Simulation summary

## Sr2IrPt3Ga4 in C222, indium at the gallium position (site 3 of 3), 1 in 12
HISS results
density of electronic states g(E) within roughly 0.4 eV on either side of the Fermi level: 0.320 states/eV per atom

## TaRuRh2 in P4/mmm
HSE12s results
density of electronic states g(E) within roughly 0.4 eV on either side of the Fermi level: 0.473 states/eV per atom

## Sr3GaO in Pm-3m
OFR2 results
density of electronic states g(E) within roughly 0.4 eV on either side of the Fermi level: 0.695 states/eV per atom

## Ag3Rh3Co6Al4 in Cm
HSE06 results
density of electronic states g(E) within roughly 0.4 eV on either side of the Fermi level: 0.250 states/eV per atom
spin polarization around the Fermi energy: -7.52 %
highest spin magnetic moment among all atomic sites: 2.233 μ_B

## TaW4Si10 in I4/mmm, Re substituting for W (site 1 of 2), 12.5% Re
TM results
density of electronic states g(E) within roughly 0.4 eV on either side of the Fermi level: 0.170 states/eV per atom

## Zr5Se2S2 in C2/m
r²SCAN results
density of electronic states g(E) within roughly 0.4 eV on either side of the Fermi level: 0.590 states/eV per atom
energy of mixing ΔE_mix (reference states: Zr5Se4 and Zr5S4, both in space group I4/m): -4.308 meV/atom

## Y2PdGa7 in P-4m2, neutral yttrium vacancy, 30-atom cell
HSE06 results
density of electronic states g(E) within roughly 0.4 eV on either side of the Fermi level: 0.249 states/eV per atom

## Nb2Cr in I4/mmm, neutral hydrogen interstitial, 27-atom cell
SOGGA results
density of electronic states g(E) within roughly 0.4 eV on either side of the Fermi level: 1.036 states/eV per atom

## Ca6ZnAl in C2/m, neutral interstitial zinc, 32-atom cell
PBEsol results
density of electronic states g(E) within roughly 0.4 eV on either side of the Fermi level: 0.858 states/eV per atom

## HfNi2ZnAl4 in I4/mmm
HSE06 results
density of electronic states g(E) within roughly 0.4 eV on either side of the Fermi level: 0.291 states/eV per atom

## Ca2PtSi in P2_1/m
vdW-DF3-opt1 results
density of electronic states g(E) within roughly 0.4 eV on either side of the Fermi level: 0.545 states/eV per atom

## Y4NiRu3Ga in Cm
HSE06 results
density of electronic states g(E) within roughly 0.4 eV on either side of the Fermi level: 0.492 states/eV per atom

## Mg2CdSc6In3 in C2/m
r2SCAN+D3(BJ)-ATM results
density of electronic states g(E) within roughly 0.4 eV on either side of the Fermi level: 0.788 states/eV per atom

## Cu2SiTe4 in I-42m
r2SCAN+SOC results
density of electronic states g(E) within roughly 0.4 eV on either side of the Fermi level: 0.574 states/eV per atom

## MoPAs in C2/m
vdW-DF3-opt2 results
density of electronic states g(E) within roughly 0.4 eV on either side of the Fermi level: 0.326 states/eV per atom

## Mg2ZrPt9 in P4/mmm, neutral magnesium on the platinum site (site 1 of 4), 24-atom cell
WC results
density of electronic states g(E) within roughly 0.4 eV on either side of the Fermi level: 0.605 states/eV per atom

## Co3Ga4 in R-3m, iron at the cobalt position (11-fold site), 1 in 12
PBEsol results
density of electronic states g(E) within roughly 0.4 eV on either side of the Fermi level: 0.753 states/eV per atom
spin polarization around the Fermi energy: -9.57 %
total spin moment m_s of the cell: 1.544 μ_B
highest spin magnetic moment among all atomic sites: 1.053 μ_B

## Cu2C3S3 in P-1, Re substituting for S (site 1 of 3), 1 in 12
r²SCAN results
density of electronic states g(E) within roughly 0.4 eV on either side of the Fermi level: 0.288 states/eV per atom

## Zr4InN3 in P6_3/mmc
r²SCAN results
density of electronic states g(E) within roughly 0.4 eV on either side of the Fermi level: 0.272 states/eV per atom

## LuZn12 in C2/m, In substituting for Zn (10-fold site), 1 in 24
r2SCAN+D3(BJ)-ATM results
density of electronic states g(E) within roughly 0.4 eV on either side of the Fermi level: 0.197 states/eV per atom

## Tl2TiFCl4 in P4/mmm, sulfur at the chlorine position, 1 in 16
PBEsol results
density of electronic states g(E) within roughly 0.4 eV on either side of the Fermi level: 0.357 states/eV per atom
spin polarization around the Fermi energy: 89.19 %
total spin moment m_s of the cell: 3 μ_B
highest spin magnetic moment among all atomic sites: 0.651 μ_B

## Sc2Cu2Si3 in P2_1/m
PBEsol results
density of electronic states g(E) within roughly 0.4 eV on either side of the Fermi level: 0.290 states/eV per atom

## Chevrel-phase EuMo6Se8, neutral selenium vacancy (3-fold site), 30-atom cell
r²SCAN results
density of electronic states g(E) within roughly 0.4 eV on either side of the Fermi level: 0.649 states/eV per atom
spin polarization around the Fermi energy: 35.30 %
total spin moment m_s of the cell: 13.85 μ_B
highest spin magnetic moment among all atomic sites: 6.472 μ_B

## Pt2Cu3 in Pm
HISS results
density of electronic states g(E) within roughly 0.4 eV on either side of the Fermi level: 0.323 states/eV per atom

## AuCu6In in P-6m2
PBEsol+D3 results
density of electronic states g(E) within roughly 0.4 eV on either side of the Fermi level: 0.274 states/eV per atom

## Ta5Nb2C7 in R-3m, chlorine at the carbon position (site 3 of 4), 4.76% Cl
r²SCAN results
density of electronic states g(E) within roughly 0.4 eV on either side of the Fermi level: 0.314 states/eV per atom

## Pt3Ag5 in R-3m
PBEsol results
density of electronic states g(E) within roughly 0.4 eV on either side of the Fermi level: 0.432 states/eV per atom

## Ni5Si3 in P6_3/mcm
BEEF-vdW results
density of electronic states g(E) within roughly 0.4 eV on either side of the Fermi level: 0.370 states/eV per atom

## La2Ir3PtSn4 in P-4m2, neutral tin vacancy (site 2 of 3), 30-atom cell
PBEsol results
density of electronic states g(E) within roughly 0.4 eV on either side of the Fermi level: 0.701 states/eV per atom

## Pt7Ag5 in P2/m, Au substituting for Ag (next to 5 Ag and 7 Pt), 1 in 10
r²SCAN results
density of electronic states g(E) within roughly 0.4 eV on either side of the Fermi level: 0.790 states/eV per atom

## hexagonal Ta2N in P-31m, ruthenium at the tantalum position, 1 in 18
r2SCAN+SOC results
density of electronic states g(E) within roughly 0.4 eV on either side of the Fermi level: 0.397 states/eV per atom

## Zr3Ti3GaSb2 in P-62m
r²SCAN results
density of electronic states g(E) within roughly 0.4 eV on either side of the Fermi level: 0.512 states/eV per atom